DFT results

MgPb5Se3Te3 [P3m1]; r2SCAN+SOC; formation energy per atom -0.48 eV per atom
YSc3In3N7 [R3m]; PET-OMAD-S (machine-learned potential); formation energy per atom -1.07 eV per atom
GeMo3C3Sn [P3m1]; rVV10; formation energy per atom 0.35 eV per atom
NaCuS [P4/nmm]; DFT (LDA); formation energy per atom -0.81 eV per atom
Cd2BiPTe6 [P31m]; MACE-MPA-0 (machine-learned potential); formation energy per atom -0.09 eV per atom
PtCu5 [P-3m1]; DFT-PBEsol; formation energy per atom -0.03 eV per atom
Zr2Rh4AlSb [R-3m]; PET-OMAD-S (machine-learned potential); formation energy per atom -0.84 eV per atom
AgGaSeTe [R3m]; PET-OMat-S (machine-learned potential) (remark: doubtful: it includes the strain energy of another functional's geometry); formation energy per atom -0.04 eV per atom
WReS2Se2, 2D slab; PW91 (remark: doubtful: it includes the strain energy of another functional's geometry); formation energy per atom -0.45 eV per atom
Pb3ZrTi2O9 [Pm]; DFT-PBEsol; formation energy per atom -2.42 eV per atom
ordered Si0.375Ge0.625 [P3m1]; DFT-PBE; formation energy per atom 0.03 eV per atom
SrIn2Si2 [P4mm]; DFT-PBEsol; formation energy per atom 0.00 eV per atom
Sc3InAl2N6 [C2]; PET-MAD-S 1.6 (machine-learned potential); formation energy per atom -1.51 eV per atom
CoFe [P-6m2]; PET-OMat-S (machine-learned potential); formation energy per atom 0.07 eV per atom
Ga4Se3S, sheet; DFT-r2SCAN; formation energy per atom -0.70 eV per atom
hafnium monocarbide [P-6m2]; DFT-PBEsol; formation energy per atom -0.25 eV per atom [experiment: HfC (B1, Fm-3m): formation enthalpy -230.3 kJ/mol, or -1.193 eV/atom (298 K)]